Compound & Symmetry & Theory & Volume [Å³ per atom] \\
\hline
ordered AlP0.5As0.5 & No. 160 & PET-OMAD-S (machine-learned potential) & 21.6 \\